First-principles data

Compound	Symmetry	Case	Functional	Remark	Result
TiPdGe	P-62m	+1% uniaxial strain along [1-100]	PBEsol	-	average DOS within approximately ±0.2 eV of the Fermi level 0.516 states/eV per atom; strain energy per atom 0.688 meV atom⁻¹; uniaxial stress (+ tensile, − compressive) 1.553 GPa
NiAgPd<sub>2</sub>Al<sub>2</sub>	P3m1, trigonal	-	r2SCAN	-	average DOS within approximately ±0.2 eV of the Fermi level 0.410 states/eV per atom
Nb<sub>2</sub>NiPt	P2/m, monoclinic	-	WC	-	average DOS within approximately ±0.2 eV of the Fermi level 0.977 states/eV per atom
ZrSnS<sub>2</sub>Te<sub>2</sub>	P-3m1, trigonal	-	vdW-DF2	-	average DOS within approximately ±0.2 eV of the Fermi level 0.228 states/eV per atom
Ca<sub>2</sub>SrCuO<sub>4</sub>	Cmmm, orthorhombic	-	LDA	-	average DOS within approximately ±0.2 eV of the Fermi level 0.082 states/eV per atom
LuCo	Cmcm, orthorhombic	-	PBEsol	-	average DOS within approximately ±0.2 eV of the Fermi level 0.898 states/eV per atom; mean magnitude of the group velocity on the Fermi surface 1.798 10⁵ m/s
LaZrN<sub>2</sub>	R-3m, rhombohedral	(0001) in-plane biaxial strain of +2.25%	SG4	-	average DOS within approximately ±0.2 eV of the Fermi level 0.262 states/eV per atom; mean magnitude of the group velocity on the Fermi surface 7.539 10⁵ m/s; strain energy per atom 13.53 meV atom⁻¹; average in-plane stress (σ<sub>xx</sub> + σ<sub>yy</sub>)/2 (tensile > 0) 6.797 GPa
TiScO3	Pm-3m	-	r2SCAN	-	average DOS within approximately ±0.2 eV of the Fermi level 0.568 states/eV per atom
Nb<sub>2</sub>W<sub>5</sub>	R-3m, rhombohedral	(11-20) in-plane biaxial strain of +2%, no out-of-plane cell relaxation	r2SCAN	-	average DOS within approximately ±0.2 eV of the Fermi level 0.399 states/eV per atom; strain energy per atom 23.72 meV atom⁻¹; average in-plane stress (σ<sub>xx</sub> + σ<sub>yy</sub>)/2 (tensile > 0) 11.24 GPa
AgCu<sub>5</sub>P	P4/mmm, tetragonal	(100) in-plane biaxial strain of +2.4%	LDA	-	average DOS within approximately ±0.2 eV of the Fermi level 0.345 states/eV per atom
LaC<sub>2</sub>	Fm-3m, cubic	constrained to the LaN<sub>2</sub> lattice	r2SCAN	-	average DOS within approximately ±0.2 eV of the Fermi level 0.836 states/eV per atom; mean magnitude of the group velocity on the Fermi surface 5.426 10⁵ m/s
TiMo<sub>2</sub>Si<sub>3</sub>Ge<sub>3</sub>	C2, monoclinic	-	PBEsol	-	average DOS within approximately ±0.2 eV of the Fermi level 0.401 states/eV per atom
HfNb<sub>2</sub>Sn	P2<sub>1</sub>/m, monoclinic	-	r2SCAN	-	average DOS within approximately ±0.2 eV of the Fermi level 0.804 states/eV per atom
Fe<sub>5</sub>Ge	P-3m1, trigonal	nonmagnetic calculation	PBEsol	-	average DOS within approximately ±0.2 eV of the Fermi level 2.061 states/eV per atom; energy relative to the ferromagnetically initialized state 303.1 meV per Fe atom
CoB	Pnma	+1.5% shear strain between [100] and [010]	r2SCAN	doubtful: the average over energy may be far from the value at the Fermi level itself, and can even change the other way	average DOS within approximately ±0.2 eV of the Fermi level 0.190 states/eV per atom
La<sub>5</sub>SeP<sub>4</sub>	R-3m, rhombohedral	-	r²SCAN+rVV10	-	average DOS within approximately ±0.2 eV of the Fermi level 0.235 states/eV per atom
BaSrPt<sub>2</sub>Pb<sub>6</sub>	Amm2, orthorhombic	constrained to the BaSrPt<sub>2</sub>Sn<sub>6</sub> lattice	WC	-	average DOS within approximately ±0.2 eV of the Fermi level 0.368 states/eV per atom
Nb<sub>2</sub>W<sub>3</sub>Pt	Cmmm, orthorhombic	-	LAK	-	average DOS within approximately ±0.2 eV of the Fermi level 0.935 states/eV per atom
SrCu3O4	Cmmm	-	PBEsol	-	average DOS within approximately ±0.2 eV of the Fermi level 0.306 states/eV per atom; spin polarisation in the vicinity of the Fermi level 2.28 %; Hill-averaged shear modulus G<sub>H</sub> 40.29 GPa; polycrystalline Young's modulus (Hill) 105.8 GPa; largest local spin magnetic moment μ<sub>spin</sub> 0.223 Bohr magnetons; ν<sub>VRH</sub> 0.313
Ni2PtAl3	P3m1	-0.5% biaxial strain in the (10-10) plane	HLE17	-	average DOS within approximately ±0.2 eV of the Fermi level 0.430 states/eV per atom
Hf<sub>3</sub>Zr<sub>3</sub>PdSb<sub>2</sub>	P-62m, hexagonal	(0001) in-plane biaxial strain of +4.5%, no out-of-plane cell relaxation	HSE06	-	average DOS within approximately ±0.2 eV of the Fermi level 0.381 states/eV per atom
RuPd<sub>3</sub>Ir<sub>2</sub>Si<sub>3</sub>	Amm2, orthorhombic	-	rVV10	-	average DOS within approximately ±0.2 eV of the Fermi level 0.574 states/eV per atom
Co<sub>5</sub>Ni	Cmmm, orthorhombic	uniaxial strain ∥ [100]: +1.6%, transverse dimensions constant	r²SCAN+rVV10	-	average DOS within approximately ±0.2 eV of the Fermi level 0.872 states/eV per atom; spin polarisation in the vicinity of the Fermi level -70.32 %; largest local spin magnetic moment μ<sub>spin</sub> 1.974 Bohr magnetons; strain energy per atom 2.293 meV atom⁻¹; uniaxial stress (+ tensile, − compressive) 4.403 GPa
Ir<sub>2</sub>NiSn	P4/mmm, tetragonal	-	r2SCAN	-	average DOS within approximately ±0.2 eV of the Fermi level 0.785 states/eV per atom; mean magnitude of the group velocity on the Fermi surface 3.394 10⁵ m/s
OsRhPtNi	Pmmm	-	r2SCAN	-	average DOS within approximately ±0.2 eV of the Fermi level 1.373 states/eV per atom; mean magnitude of the group velocity on the Fermi surface 3.258 10⁵ m/s
Ta<sub>2</sub>GaCl<sub>6</sub>	C2/m, monoclinic	(001) in-plane biaxial strain of -0.5%	r²SCAN+rVV10	-	average DOS within approximately ±0.2 eV of the Fermi level 0.099 states/eV per atom; strain energy per atom 0.475 meV atom⁻¹; average in-plane stress (σ<sub>xx</sub> + σ<sub>yy</sub>)/2 (tensile > 0) -0.412 GPa
Cd6Zn	R-3	-	HSE06	doubtful	average DOS within approximately ±0.2 eV of the Fermi level 0.290 states/eV per atom
Fe3Co2	I4/mmm	-	PBEsol+SOC	-	average DOS within approximately ±0.2 eV of the Fermi level 0.867 states/eV per atom; largest local spin magnetic moment μ<sub>spin</sub> 2.529 Bohr magnetons; largest single-atom μ<sub>orb</sub> (magnitude) 0.071 Bohr magnetons
IrRhSi<sub>2</sub>	P2<sub>1</sub>/m, monoclinic	-	r2SCAN	doubtful: the average over energy may be far from the value at the Fermi level itself, and can even change the other way	average DOS within approximately ±0.2 eV of the Fermi level 0.321 states/eV per atom
MoS<sub>3</sub>	Imma, orthorhombic	-	PBEsol	-	average DOS within approximately ±0.2 eV of the Fermi level 0.678 states/eV per atom
Ir<sub>4</sub>Pt<sub>5</sub>	I4/mmm, tetragonal	constrained to the Co<sub>4</sub>Pt<sub>5</sub> lattice	PBEsol	-	average DOS within approximately ±0.2 eV of the Fermi level 1.172 states/eV per atom
BaSrZn<sub>2</sub>Sn<sub>2</sub>	P-3m1, trigonal	(0001) in-plane biaxial strain of -2.4%	PBEsol	-	average DOS within approximately ±0.2 eV of the Fermi level 0.306 states/eV per atom; strain energy per atom 9.485 meV atom⁻¹; average in-plane stress (σ<sub>xx</sub> + σ<sub>yy</sub>)/2 (tensile > 0) -2.315 GPa